Simulation summary

formula, space group, case, theory, result
Hf2Si3C5, P3m1, "(11-20) biaxial strain, ε = +3%", GLLB-SC, calculated Eg^dir 1.984 eV
YScInN3, P3m1, -, HSE06, calculated Eg^dir 3.118 eV
In2O, Pn-3m, -, SevenNet-l3i5 (machine-learned potential), cell volume per atom 20.4 Å³ per atom
WMoSe2Te2, P-6m2, "(0001) biaxial strain, ε = -1.5%", PBE+D3(BJ), lowest zone-center optical phonon frequency (negative if imaginary) 31.32 cm⁻¹
MgCd3Se4, Amm2, +3% uniaxial deformation along [100], MACE-MPA-0+D3(BJ) (machine-learned potential), cell volume per atom 28.3 Å³ per atom
WSnSe4, -, sheet, PBEsol, mean NN distance 2.555 Å; out-of-plane distance between the outermost atoms 3.083 Å; lattice parameter a 3.530 Å; b 6.797 Å; mean W-site bond distance (CN = 6) 2.533 Å
Th2N2Se, I4/mmm, on the lattice of Th2N2Te, PBEsol, calculated Eg^dir 1.874 eV
KAuS5, Ibam, under +3.6% shear between [010] and [001], PET-OMat-S (machine-learned potential), strain energy Es 0.330 meV/atom; shear component of the stress tensor 0.111 GPa